DFT results

We ran r2SCAN meta-GGA on Na6Ca3U2O12 (space group C2) and found that its per-atom electron population of the occupied U(6d) states is 1.8, its mean energy of the filled uranium 6d states measured from the valence band edge is -2.93 eV, its per-atom electron population of the occupied U(5f) states is 2.5, its mean energy of the filled uranium 5f states measured from the valence band edge is -1.67 eV, its per-atom electron population of the occupied O(2p) states is 4.9 and its mean energy of the filled oxygen 2p states measured from the valence band edge is -1.76 eV.
When Y2WCoSi2C (space group Cm) is calculated with r2SCAN meta-GGA, the per-atom electron population of the occupied Y(4d) states is 2.1, the per-atom electron population of the occupied W(5d) states is 5.1, the mean energy of the filled tungsten 5d states measured from the Fermi level is -3.00 eV, the per-atom electron population of the occupied Co(3d) states is 7.9, the mean energy of the filled cobalt 3d states measured from the Fermi level is -2.14 eV and the per-atom electron population of the occupied Si(3p) states is 3.0.
When antiferroelectric NH4H2PO4 is calculated with r²SCAN+rVV10, the per-atom electron population of the occupied N(2p) states is 4.2, the mean energy of the filled nitrogen 2p states measured from the valence band edge is -6.15 eV, the per-atom electron population of the occupied H(1s) states is 0.4, the mean energy of the filled hydrogen 1s states measured from the valence band edge is -6.61 eV, the per-atom electron population of the occupied P(3p) states is 1.1 and the mean energy of the filled phosphorus 3p states measured from the valence band edge is -4.93 eV.
When LaInSnBi (space group Pmmm) is calculated with r²SCAN+rVV10, the per-atom electron population of the occupied In(5p) states is 1.7, the per-atom electron population of the occupied Sn(5s) states is 1.5, the mean energy of the filled tin 5s states measured from the Fermi level is -7.01 eV, the per-atom electron population of the occupied Sn(5p) states is 2.4, the mean energy of the filled tin 5p states measured from the Fermi level is -2.53 eV and the per-atom electron population of the occupied Bi(6s) states is 1.7.
We ran r²SCAN+rVV10 on TlCuPaSe3 (space group Cmcm) and found that its per-atom electron population of the occupied Pa(5f) states is 1.9, its mean energy of the filled protactinium 5f states measured from the valence band edge is -1.02 eV, its per-atom electron population of the occupied Se(4p) states is 4.5 and its mean energy of the filled selenium 4p states measured from the valence band edge is -3.54 eV.
When τ-Ti3Ni20B6 is calculated with r2SCAN meta-GGA, the per-atom electron population of the occupied Ti(3d) states is 2.9, the mean energy of the filled titanium 3d states measured from the Fermi level is -2.72 eV, the per-atom electron population of the occupied Ni(3d) states is 8.8, the mean energy of the filled nickel 3d states measured from the Fermi level is -2.35 eV, the per-atom electron population of the occupied B(2p) states is 2.9 and the mean energy of the filled boron 2p states measured from the Fermi level is -4.84 eV.
When AgC2N2H4S (space group P-1) is calculated with r²SCAN+rVV10, the per-atom electron population of the occupied Ag(4d) states is 9.8, the mean energy of the filled silver 4d states measured from the valence band edge is -2.68 eV, the per-atom electron population of the occupied C(2p) states is 2.5, the mean energy of the filled carbon 2p states measured from the valence band edge is -5.55 eV, the per-atom electron population of the occupied N(2p) states is 3.9 and the mean energy of the filled nitrogen 2p states measured from the valence band edge is -5.30 eV.
When Co2TaTe6 (space group C2/m) is calculated with r²SCAN+rVV10, the per-atom electron population of the occupied Co(3d) states is 8.0, the mean energy of the filled cobalt 3d states measured from the Fermi level is -1.94 eV, the per-atom electron population of the occupied Ta(5d) states is 4.1, the mean energy of the filled tantalum 5d states measured from the Fermi level is -3.01 eV, the per-atom electron population of the occupied Te(5s) states is 1.9 and the mean energy of the filled tellurium 5s states measured from the Fermi level is -11.64 eV.
When TaOBrCl2 (space group C2/m) is calculated with r²SCAN+rVV10, the per-atom electron population of the occupied Cl(3p) states is 5.3 and the mean energy of the filled chlorine 3p states measured from the valence band edge is -1.94 eV.
We ran r2SCAN meta-GGA on Sc3AuC (space group I4/mcm) and found that its per-atom electron population of the occupied Sc(3d) states is 1.8, its mean energy of the filled scandium 3d states measured from the Fermi level is -1.93 eV, its per-atom electron population of the occupied Au(5d) states is 9.6, its mean energy of the filled gold 5d states measured from the Fermi level is -4.77 eV, its per-atom electron population of the occupied C(2p) states is 3.6 and its mean energy of the filled carbon 2p states measured from the Fermi level is -2.28 eV.
When Y2Ni16Ga (space group R3m) is calculated with r2SCAN meta-GGA, the per-atom electron population of the occupied Ga(4p) states is 2.6 and the mean energy of the filled gallium 4p states measured from the Fermi level is -4.50 eV.
We ran r2SCAN meta-GGA on TiTaFeRu (space group P4mm) and found that its per-atom electron population of the occupied Ru(4d) states is 7.3 and its mean energy of the filled ruthenium 4d states measured from the Fermi level is -3.25 eV.
We ran r²SCAN+U on Sc2VMoO6 (space group R3) and found that its per-atom electron population of the occupied O(2p) states is 5.0 and its mean energy of the filled oxygen 2p states measured from the valence band edge is -4.02 eV.
When KGaI2 (space group Cm) is calculated with r²SCAN+rVV10, the per-atom electron population of the occupied K(3p) states is 6.0, the mean energy of the filled potassium 3p states measured from the valence band edge is -13.58 eV, the per-atom electron population of the occupied Ga(4s) states is 1.9, the mean energy of the filled gallium 4s states measured from the valence band edge is -3.83 eV, the per-atom electron population of the occupied Ga(4p) states is 1.1 and the per-atom electron population of the occupied I(5p) states is 5.4.
When Cs2Li2VTe4 (space group C222) is calculated with r²SCAN+rVV10, the per-atom electron population of the occupied Te(5p) states is 4.9 and the mean energy of the filled tellurium 5p states measured from the Fermi level is -2.17 eV.
We ran r2SCAN meta-GGA on Fe4Zn5 (space group I4/mmm) and found that its per-atom electron population of the occupied Fe(3d) states is 6.8, its mean energy of the filled iron 3d states measured from the Fermi level is -2.69 eV, its per-atom electron population of the occupied Zn(3d) states is 10 and its mean energy of the filled zinc 3d states measured from the Fermi level is -7.77 eV.